Simulation summary

When Y₄PtPSe₂ in P2/m is calculated with r²SCAN (remark: metallic, and in good metals electrons carry most of the heat), the ratio of bulk modulus to shear modulus is 1.97, the longitudinal wave velocity is 4.52 km/s, the transverse sound velocity is 2.49 km/s, the Debye velocity is 2.77 km/s, the Debye temp. is 286 K and the theoretical minimum κ_L is 0.63 W/m·K.
When the strontium vanadium nickel arsenide SrVNiAs₂ in I4̄m2 is calculated with r²SCAN (remark: metallic, and in good metals electrons carry most of the heat), the ratio of bulk modulus to shear modulus is 2.19, the longitudinal wave velocity is 4.41 km/s, the transverse sound velocity is 2.35 km/s, the Debye velocity is 2.62 km/s, the Debye temp. is 289 K and the theoretical minimum κ_L is 0.69 W/m·K.
We ran r2SCAN+U on the barium copper chromium fluoride BaCuCrF₇ in Cc and found that its ratio of bulk modulus to shear modulus is 2.42, its longitudinal wave velocity is 4.66 km/s, its transverse sound velocity is 2.40 km/s, its Debye velocity is 2.69 km/s, its Debye temp. is 341 K and its theoretical minimum κ_L is 0.95 W/m·K.
When the Co-Mn-Sn compound Co₂MnSn in P4/mmm is calculated with r²SCAN (remark: metallic, and in good metals electrons carry most of the heat), the ratio of bulk modulus to shear modulus is 1.69, the longitudinal wave velocity is 5.45 km/s, the transverse sound velocity is 3.14 km/s, the Debye velocity is 3.48 km/s, the Debye temp. is 438 K and the theoretical minimum κ_L is 1.2 W/m·K.
We ran r²SCAN on PuIr2Si2 in P4/nmm (remark: metallic, and in good metals electrons carry most of the heat) and found that its ratio of bulk modulus to shear modulus is 2.66, its longitudinal wave velocity is 4.57 km/s, its transverse sound velocity is 2.29 km/s, its Debye velocity is 2.56 km/s, its Debye temp. is 298 K and its theoretical minimum κ_L is 0.77 W/m·K.
When the Sc-Hf-Co compound ScHf₃Co₄ in Pmmm is calculated with r²SCAN (remark: metallic, and in good metals electrons carry most of the heat), the ratio of bulk modulus to shear modulus is 1.73, the longitudinal wave velocity is 4.85 km/s, the transverse sound velocity is 2.77 km/s, the Debye velocity is 3.08 km/s, the Debye temp. is 365 K and the theoretical minimum κ_L is 0.92 W/m·K.
When the Hf-Zr-Fe compound Hf₂ZrFe₉ in R3̄m is calculated with r²SCAN (remark: metallic, and in good metals electrons carry most of the heat), the ratio of bulk modulus to shear modulus is 1.73, the longitudinal wave velocity is 5.50 km/s, the transverse sound velocity is 3.14 km/s, the Debye velocity is 3.49 km/s, the Debye temp. is 431 K and the theoretical minimum κ_L is 1.1 W/m·K.
When Ba₃Nb₂O₂(PO₄)₄ in P1̄ is calculated with r²SCAN, the ratio of bulk modulus to shear modulus is 2.19, the longitudinal wave velocity is 4.63 km/s, the transverse sound velocity is 2.47 km/s, the Debye velocity is 2.75 km/s, the Debye temp. is 331 K and the theoretical minimum κ_L is 0.87 W/m·K.
We ran r²SCAN on the strontium nickel palladium germanide SrNiPdGe₂ in I4̄m2 (remark: metallic, and in good metals electrons carry most of the heat) and found that its ratio of bulk modulus to shear modulus is 2.14, its longitudinal wave velocity is 4.31 km/s, its transverse sound velocity is 2.31 km/s, its Debye velocity is 2.58 km/s, its Debye temp. is 288 K and its theoretical minimum κ_L is 0.70 W/m·K.
When LiBiI4 in P2/m is calculated with r2SCAN+rVV10, the ratio of bulk modulus to shear modulus is 1.89, the longitudinal wave velocity is 2.17 km/s, the transverse sound velocity is 1.21 km/s, the Debye velocity is 1.35 km/s, the Debye temp. is 120 K and the theoretical minimum κ_L is 0.23 W/m·K.
When SrTi3Bi4 in Fmmm is calculated with r2SCAN+rVV10 (remark: metallic, and in good metals electrons carry most of the heat), the ratio of bulk modulus to shear modulus is 1.50, the longitudinal wave velocity is 3.57 km/s, the transverse sound velocity is 2.12 km/s, the Debye velocity is 2.35 km/s, the Debye temp. is 239 K and the theoretical minimum κ_L is 0.51 W/m·K.
We ran r²SCAN on the copper manganese indium selenide Cu₂MnInSe₄ in I4̄2m (remark: metallic, and in good metals electrons carry most of the heat) and found that its ratio of bulk modulus to shear modulus is 3.71, its longitudinal wave velocity is 3.90 km/s, its transverse sound velocity is 1.74 km/s, its Debye velocity is 1.96 km/s, its Debye temp. is 204 K and its theoretical minimum κ_L is 0.50 W/m·K.
When the Sc-Ta-Rh compound ScTaRh₆ in Fm3̄m is calculated with r²SCAN (remark: metallic, and in good metals electrons carry most of the heat), the ratio of bulk modulus to shear modulus is 1.85, the longitudinal wave velocity is 5.94 km/s, the transverse sound velocity is 3.33 km/s, the Debye velocity is 3.71 km/s, the Debye temp. is 452 K and the theoretical minimum κ_L is 1.2 W/m·K.
When Mg2MnVO6 in P1 is calculated with r2SCAN+U, the ratio of bulk modulus to shear modulus is 1.79, the longitudinal wave velocity is 7.98 km/s, the transverse sound velocity is 4.52 km/s, the Debye velocity is 5.02 km/s, the Debye temp. is 695 K and the theoretical minimum κ_L is 2.0 W/m·K.
We ran r²SCAN on BaSi7N10 in Pc and found that its ratio of bulk modulus to shear modulus is 1.58, its longitudinal wave velocity is 9.40 km/s, its transverse sound velocity is 5.51 km/s, its Debye velocity is 6.11 km/s, its Debye temp. is 798 K and its theoretical minimum κ_L is 2.2 W/m·K.
When the neodymium manganese copper phosphide Nd₂Mn₃Cu₉P₇ in P6̄ is calculated with r²SCAN (remark: metallic, and in good metals electrons carry most of the heat), the ratio of bulk modulus to shear modulus is 1.96, the longitudinal wave velocity is 5.37 km/s, the transverse sound velocity is 2.96 km/s, the Debye velocity is 3.30 km/s, the Debye temp. is 402 K and the theoretical minimum κ_L is 1.1 W/m·K.